With HSE06-D3(BJ)//r2SCAN+rVV10 with a ωB97M-V cluster correction, we obtain for the etch step (*O)3Si(CF3) + HF(g) + H2O(g) → (*O)2SiF(CF3) + *OH + H2O(g) (HF breaking the Si-O back bond, with H2O as the proton's relay) on hydroxylated α-cristobalite SiO2(101) (4.9 OH/nm², single silanols) (1.63 nm² surface cell) (remark: not checked against measurements) a co-adsorption energy of the two reactant molecules (negative if bound) of -1.25 eV and a relative energy of the separated products (separated reactants = 0) of 0.96 eV.